Calculated properties

Formula	System	Functional	Remark	Result
monoclinic HfO2(001) between Ti3AlC(001) electrodes	Hf atom (bonded to 1 N at 2.06 Å and 5 O at 2.09 to 2.41 Å; bonded to the added N; 2.9 Å into the monoclinic HfO2(001) from the electrode's outer plane) at N on O's site (1.7 Å into the monoclinic HfO2(001) from the electrode's outer plane) in a stack	r2SCAN ΔSCF	atoms' shifts narrowly missed their lab check; one small model of the interface; atoms move off their sites; the stack's own moments are left out; a final state screened by an electron from the metal, up to 1 eV under the poorly screened one; the oxide's binding energies are probably too high	offset of the solid's Fermi-referenced Hf 4f binding energy from the vacuum-referenced Hf 4f ionization energy of gaseous HfF4 -8.97 eV
gaseous PbCl	name: lead monochloride	G0W0@ωB97X-D3(BJ)//ωB97X-D3(BJ)	not checked against measurements	binding energy of occupied level 7, counted from the highest, with levels of like energy grouped 23.7 eV